Task: estimate the r²SCAN result for CsLi3(N3)4 (C2).
Answer: ε_inf 2.50, lowest zone-centre optical mode frequency 19 cm⁻¹ and highest Γ-point phonon frequency including LO–TO splitting 2254 cm⁻¹